## hexagonal VTaC$_{2}$ (P$\bar{6}$m2), on the lattice of TaNbC2
DFT (PBEsol) results
⟨ρλ⟩ (orientational average): 9.261 10⁻¹⁶ Ω m²
(ρλ)_ab: 7.797 10⁻¹⁶ Ω m²
ρλ product along [001]: 14.83 10⁻¹⁶ Ω m²

## hexagonal close-packed Li, +1.5% uniaxial strain along [0001]
DFT (PBEsol) results
mass density: 0.562 g/cm3
lab value: unstrained Li (hcp, P63/mmc): density 0.544 g/cm³ (78 K, X-ray diffraction)

## B4 ZnO
hybrid DFT (HSE06) results
calculated band gap E$_{g}$: 2.5 eV
lab value: band gap 3.3 eV (adamantine, 300 K)

## RhPtAl2 (P4/mmm)
PET-OMAD-S (machine-learned potential) results
lowest zone-center optical phonon frequency (negative if imaginary): 108.2 cm⁻¹